Simulation summary

r²SCAN+rVV10, under hydrostatic pressure gives BiBrO2Ra (Cmcm, no. 63) a hydrostatic bulk modulus of 36 GPa.